Calculated properties

| compound | space group | case | functional | remark | result |
|---|---|---|---|---|---|
| As$_{2}$LaO$_{8}$Y (001) | I$\bar{4}$ | 2 O termination above LaAs, from the bulk band edges | DFT-r2SCAN | - | valence band maximum below the vacuum level 7.26 eV |
| cubic Laves phase Rh$_{2}$Y (100) | - | Y termination above 2 Rh | DFT-r2SCAN | - | workfunction 3.10 eV |
| K$_{3}$PaS$_{6}$Sn$_{2}$ | C2/m | protactinium-on-tin antisite | r2SCAN+rVV10 with HSE06 band edges | further charges may be stable | transition level ε(+3/+2) measured from the VBM 0.46 eV; transition level ε(+3/+2) measured down from the CBM 1.60 eV; transition level ε(+2/0) measured from the VBM 1.13 eV; transition level ε(+2/0) measured down from the CBM 0.93 eV |
| CsCuSe$_{3}$U (100) | Cmcm | CsCuSe3U termination above CsCuSe3U | r2SCAN+rVV10 | - | displacement of surface copper atoms away from the middle of the slab -0.61 Å; displacement of surface cesium atoms away from the middle of the slab 0.21 Å; displacement of surface uranium atoms away from the middle of the slab -0.25 Å |
| AgGeInTe$_{4}$ | I$\bar{4}$ | tellurium-site fluorine | r2SCAN+rVV10 with HSE06 band edges | - | zero-phonon line (ZPL) for hole capture at q = 0 0.68 eV; relaxation energy for hole capture in charge state 0 0.41 eV; mean energy of the phonons coupled to hole capture by a centre of charge 0 13 meV; lower bound on the Huang–Rhys factor S for hole capture in charge state 0 31.2; classical activation energy for non-radiative capture of a hole by the defect with charge 0 0.05 eV |
| Ca4Te3 | R-3m | - | r2SCAN+rVV10 | - | mean atomic volume 34.5 Å³ per atom |
| quartz (silica) | P3$_{2}$21 | silicon-site aluminum next to fluorine at an interstitial site | DFT-r2SCAN | Al_Si–F_i can rearrange into a lower defect | transition level ε(−1/−2) measured from the VBM 2.76 eV |
| zavaritskite (BiOF) | P4/nmm | (101) surface, ending in Bi over O | DFT-r2SCAN | - | surface formation energy 0.62 J m⁻² |
| NaAg2 | Fd-3m | (110) surface, ending in half a plane of Ag over NaAg | DFT-r2SCAN | - | surface formation energy 0.75 J m⁻² |
| F$_{2}$OPt | Pca2$_{1}$ | oxygen-site sulfur | r2SCAN+rVV10 with HSE06 band edges | - | number of unpaired electrons (q = +1) 1; number of unpaired electrons (q = 0) 0.00 |
| CaFeO3 | Pnma | neutral Fe vacancy, Fe-rich | r2SCAN+U | - | unrelaxed formation energy E$_{f}$ 8.54 eV; total moment difference (final − initial) -6 μ_B |
| O$_{6}$PdSrW (11$\bar{2}$0) | P312 | O termination above O, from the bulk band edges | DFT-HSE06 | - | valence band maximum below the vacuum level 7.96 eV |
| MgAl4O7 | C2/c | (001) surface, ending in O over 2 O | DFT-r2SCAN | - | filled surface-state position with respect to the VB maximum 1.32 eV; isotropic part of the surface stress tensor (positive for tension) 2.2 N/m |
| Mg$_{6}$SSe$_{5}$ | C2/m | magnesium-site vanadium, on the 4i (0.26, 0, 0.75) site | r2SCAN with HSE06 band edges | - | zero-phonon line (ZPL) for electron capture at q = +1 1.77 eV; E$_{rel}$ (e⁻ capture at q = +1) 0.42 eV; average phonon energy for electron capture in charge state +1 28 meV; lower-bound Huang-Rhys factor for capture of an electron by the defect with charge +1 15.1; classical activation energy for non-radiative electron capture by a centre of charge +1 1.07 eV; vertical emission energy for radiative electron capture by the +1 state 1.35 eV |
| Lu2WO6 | P2/c | F on O's site, site 4g at 0.01 0.14 0.89 | r2SCAN with HSE06 band edges | further charges may be stable | transition level ε(+1/0) measured from the VBM 3.56 eV; transition level ε(+1/0) measured down from the CBM 1.16 eV |
| α-alumina | R$\bar{3}$c | aluminum-site titanium next to aluminum-site zirconium | DFT-HSE06 | another spin is within 0.1 eV | net magnetic moment of the defect with charge -2 0 μ_B |
| antiperovskite Fe$_{3}$NNi (110) | - | 2 Fe termination above FeNiN | DFT-r2SCAN | - | workfunction 3.95 eV |
| BiBr$_{6}$Sc | C2 | - | r2SCAN+rVV10 | - | monolayer thickness t (top to bottom atomic plane) 3.14 Å; interlayer distance in the bulk crystal 6.30 Å; minimum interatomic separation between neighbouring layers 3.81 Å |
| zinc-blende GaAs | F-43m | O on As's site next to a vacancy of As | DFT-HSE06 | O_As–v_As(-2) can rearrange into a lower defect; the host may rearrange around O_As–v_As(-2); O_As–v_As can rearrange into a lower defect; the host may rearrange around O_As(-1); v_As can rearrange into a lower defect | association energy (energy cost of separating the pair) for $\mathrm{O_{As}}^{-1}$ + $\mathrm{Vac_{As}}^{-1}$ -> ($\mathrm{O_{As}}$-$\mathrm{Vac_{As}}$)$^{-2}$ 0.70 eV |
| GeInLaS$_{4}$ | P2$_{1}$ | germanium vacancy defect | r2SCAN+rVV10 with HSE06 band edges | - | FWHM at 300 K of the luminescence from electron capture by a centre of charge -1 0.43 eV |
| C$_{10}$H$_{14}$Cu$_{2}$I$_{2}$N$_{4}$Se$_{2}$ | P2$_{1}$/c | small electron polaron | r2SCAN+rVV10 | - | energy gain of the trapped state over the delocalized state 0.45 eV; energy level below the conduction band minimum 1.40 eV; distortion energy E$_{dist}$ 0.95 eV; hopping activation energy E$_{a}$ 0.37 eV |
| BCl$_{2}$KO$_{3}$Zn$_{2}$ | R32 | boron-site beryllium | r2SCAN with HSE06 band edges | further charges may be stable | number of unpaired electrons (q = 0) 1; number of unpaired electrons (q = -1) 0.00 |
| Dy$_{3}$K$_{4}$NdTe$_{8}$ | R$\bar{3}$m | - | r2SCAN+rVV10 | 4f levels left out | energy above the convex hull 2 meV per atom; D$_{calc}$ 5.32 g/cc; E$_{form}$ (SOC) -1.644 eV/atom |
| ordered Ba$_{0.5}$Ca$_{0.5}$O$_2$ | P$\bar{1}$ | (001) slab, terminated by half a plane of O over Ba, from the bulk band edges | DFT-r2SCAN | - | CBM depth below vacuum 0.30 eV |
| Ga$_{3}$N$_{4}$Sc | Cm | gallium vacancy defect, Wyckoff site 2a, x = 0.5, y = 0, z = 0.49 | DFT-HSE06 | further charges may be stable | transition level ε(+3/+2) measured from the VBM 0.50 eV; transition level ε(+3/+2) measured down from the CBM 2.89 eV; transition level ε(+2/+1) measured from the VBM 1.53 eV; transition level ε(+2/+1) measured down from the CBM 1.85 eV; transition level ε(+1/−1) measured from the VBM 1.65 eV; transition level ε(+1/−1) measured down from the CBM 1.74 eV |
| AgAs$_{3}$K$_{2}$Se$_{6}$ | P2$_{1}$/c | arsenic vacancy defect, at (0.39, 0.17, 0.51), Wyckoff 4e, for the growth condition that minimizes the defect's E$_{f}$ | r2SCAN+rVV10 with HSE06 band edges | further charges may be stable | formation energy at the VBM for charge state +1 0.18 eV; formation energy at the VBM for charge state 0 1.08 eV; formation energy at the VBM for charge state -1 1.80 eV; formation energy at the VBM for charge state -3 4.55 eV |
| hexagonal boron nitride | - | boron-on-nitrogen antisite next to a nitrogen-on-boron antisite | DFT-HSE06 | - | metastable transition level ε(0/−1) measured from the VBM 5.25 eV; metastable transition level ε(0/−1) measured down from the CBM 0.30 eV; metastable transition level ε(−1/−2) measured from the VBM 0.90 eV; metastable transition level ε(−1/−2) measured down from the CBM 4.65 eV |
| Fe$_{5}$Ga | Cmmm | neutral iron vacancy defect, 2a site (0, 0, 0), Fe-rich conditions | DFT-r2SCAN | - | unrelaxed formation energy E$_{f}$ 1.23 eV; total moment difference (final − initial) -2.9 μ_B |
| La2SiO5 | C2/c | O vacancy, site 8f at 0.02 0.09 0.89, in the growth that favours it most | r2SCAN with HSE06 band edges | further charges may be stable | formation energy at the VBM for charge state +2 -6.59 eV; formation energy at the VBM for charge state +1 -2.75 eV; formation energy at the VBM for charge state 0 2.12 eV; formation energy at the VBM for charge state -1 7.95 eV; formation energy at the VBM for charge state -2 14.03 eV |
| hexavanadium tridecaoxide (012) | Fmmm | VO termination above O and VO | DFT-r2SCAN | - | surface formation energy 1.26 J m⁻² |
| La$_{2}$O$_{2}$Pt (103) | I4/mmm | O termination above La, from the bulk band edges | DFT-r2SCAN | - | CBM depth below vacuum 2.39 eV |
| Ba$_{3}$FeN$_{3}$ (0001) | P6$_{3}$/m | Ba$_{3}$FeN$_{3}$ termination above Ba$_{3}$FeN$_{3}$ | DFT-r2SCAN | - | displacement of surface barium atoms away from the middle of the slab 0.04 Å; displacement of surface iron atoms away from the middle of the slab -0.15 Å; displacement of surface nitrogen atoms away from the middle of the slab -0.11 Å |